DD-RSH-CAM run on monoclinic As2Se3, point defect Au(As), on the 4e site with 3 Se neighbours at a mean 2.43 Å finished: minimum Au–Se interatomic distance in charge state +2 = 2.47 Å, magnitude of the Au displacement from its lattice site for defect charge +2 = 1.64 Å, minimum Au–Se interatomic distance in charge state 0 = 2.42 Å, magnitude of the Au displacement from its lattice site for defect charge 0 = 1.01 Å, minimum Au–Se interatomic distance in charge state -1 = 2.44 Å, magnitude of the Au displacement from its lattice site for defect charge -1 = 1.01 Å